orthorhombic Ta2VC3 (Immm), (001) surface plane, thickness t = 9.2 Å by DFT (PBEsol) => work function 4.0 eV
thortveitite-type Cd2As2O7 (C2/m), (110) surface plane, thickness t = 5.6 Å by PBE0@PBE => calculated smallest direct gap 4.596 eV